DFT results

We ran HSE on a nanosheet of ordered WS1.5Se0.5 (same cell size and shape as Ti2S3Se) (remark: doubtful) and found that its electron affinity (EA) is 4.17 eV. When a nanosheet of BiSbSeTe2 is calculated with GGA-PBE (remark: doubtful), the electron affinity (EA) is 4.57 eV. We ran GGA-PBE on a sheet of Pt3TeSSe4 (+0.8% uniaxial strain along a shortest lattice vector) (remark: doubtful) and found that its electron affinity (EA) is 4.61 eV. When a nanosheet of Hf2ZrS6 is calculated with GGA-PBE, the electron affinity (EA) is 5.20 eV. When a nanosheet of indium monoselenide (-1.5% in-plane biaxial strain) is calculated with GGA-PBE, the electron affinity (EA) is 4.32 eV. We ran DFT-LDA on a nanosheet of ordered Hf0.5Ti0.5S2 and found that its electron affinity (EA) is 5.88 eV. When a sheet of HfSnS4 is calculated with GGA-PBEsol, the electron affinity (EA) is 6.28 eV. We ran GGA-PBE on a nanosheet of ordered W0.5Mo0.5Te2 (+0.8% in-plane biaxial strain) and found that its electron affinity (EA) is 3.83 eV. We ran GGA-PBEsol on a sheet of BiSBr and found that its electron affinity (EA) is 5.06 eV. We ran GGA-PBE on a nanosheet of indium monosulfide (same cell size and shape as InSe) and found that its electron affinity (EA) is 5.10 eV. We ran DFT-LDA on a nanosheet of HfSSe and found that its electron affinity (EA) is 5.30 eV. When a nanosheet of PbGeAs2 is calculated with PBE+D3(BJ) (remark: doubtful), the electron affinity (EA) is 3.86 eV.